compound	symmetry	case	functional	remark	calculated band-gap energy [eV]	experiment
K2SnBr4	C2/m	-	hybrid DFT (HSE06)	-	3.1	-
CuScMgTe3	P21/m	-	hybrid DFT (HSE06)	-	1.1	-
Hg3S2Te	P63mc	-	TASK	-	0.0	-
InYK2O4	P2/m	-	DFT (r2SCAN)	-	3.3	-
Ta2CN	P3m1	-3% biaxial strain in the (0001) plane	hybrid DFT (HSE06)	-	0.0	-
Zn4Cd4S7Se	P3m1	-	optB88-vdW	-	0.7	-
TiGeO4	Cmmm	-	DFT (r2SCAN)	-	1.7	-
Ca2SnO4	P21/m	at 4 GPa	hybrid DFT (HSE06)	-	4.2	Ca2SnO4 (Pbam) at ambient pressure: band gap = 5.05 eV
H4SnNCl3	R3	-	r²SCAN+D3(BJ)	-	2.7	-
Ni3Ta	Fmmm	-	HISS	-	0.0	-
RbNaMg2P2	P4mm	on the lattice of KNaMg2P2	CAM-B3LYP	-	4.9	-
AgAlO2 (silver aluminate)	Pna21	+1.5% uniaxial strain parallel to [001]	hybrid DFT (HSE06)	-	2.4	unstrained AgAlO2 (orthorhombic β, Pna21): band gap = 2.95 eV
Pb2CsF5	I4/mmm	+0.8% uniaxial strain parallel to [100]	DD-r²SCANH	-	6.4	-
GaIn3P2As2	Cm	-	r²SCAN0	-	1.9	-
RbSrIrH6	F-43m	-	mBEEF	-	3.6	-
Ag2BaSb4	Fddd	-	hybrid DFT (HSE06)	doubtful: it relaxed to a cell whose proportions differ from the given one's by over 8%	0.0	-